DFT results

| formula | symmetry | method | result |
|---|---|---|---|
| ordered ScIn1.5Al0.5 | Cmmm | r2SCAN meta-GGA | electrons per atom (filled shells, Al 3p) 2.0; band centre from the Fermi level (filled shells, Al 3p) -3.29 eV |
| Sr3Al3Si2 | Cmcm | r2SCAN meta-GGA | volume 26.8 Å³/atom |
| U2RuGa8 | P4/mmm | r2SCAN meta-GGA | mean Bader basin volume (U) 21.0 Å³; mean Bader basin volume (Ru) 19.4 Å³; mean Bader basin volume (Ga) 17.9 Å³ |
| Sr3AsN | Imma | r²SCAN+rVV10 | quadrupole coupling size (N) 0.164 MHz; highest NQR line (N) 0.149 MHz |
| Ni3VSeS3 | R3m | HSE06 hybrid DFT | calculated band gap 1.37 eV |
| Zr5In3Se | P63/mcm | r2SCAN meta-GGA | nearest neighbours (Zr–Se) 2.69 Å; nearest neighbours (Zr–In) 3.00 Å |
| Sr2Au4Al3Ge | P-4m2 | r2SCAN meta-GGA | electrons per atom (filled shells, Ge 4p) 3.1; band centre from the Fermi level (filled shells, Ge 4p) -3.33 eV |
| Cs3Pr2SmTe6 | C2/m | r²SCAN+rVV10 | hole mass (along a) 0.42 m_e; hole mass (along b) 0.42 m_e; hole mass (normal to the ab plane) 2.5 m_e |
| BaSrSb3 | Pnna | r²SCAN+rVV10 | nearest neighbours (Sb–Sb) 2.93 Å; nearest neighbours (Sr–Sb) 3.37 Å; nearest neighbours (Ba–Sb) 3.48 Å |
| SrLaCu2O5 | P4/mmm | r2SCAN meta-GGA | mean spins with what they induce (Cu) 1.03 μB |
| Ce6Am4O19 | Cm | r2SCAN meta-GGA | sizes of spin moments (with spin-orbit coupling, Am) 4.84 μB; net spin moment (with spin-orbit coupling) 21.30 μB per formula unit |
| BaDyFe4O7 | P21 | r²SCAN+U | elastic constant (C46) -2.9 GPa |